According to HSE06 on r²SCAN geometries, an O atom (bonded to 3 Ga; 2.63 Å from the defect) at an O vacancy holding one H (charge -1; as H on metal; the missing O was bonded to 2 Ga and 1 Zn; nearest metals Ga at 1.6 Å, Zn at 1.7 Å, Ga at 1.9 Å, Ga at 2.9 Å and Zn at 3.4 Å) in a-InGaZnO (In:Ga:Zn = 1:3:2) (remark: such values missed their lab check; a learned potential made the glass; it may ionize in a larger cell; metals trap two of the electrons, and in HSE06 such forms are almost never as stable as charge +1) has a quadrupole coupling C_Q of ¹⁷O of 5.41 MHz.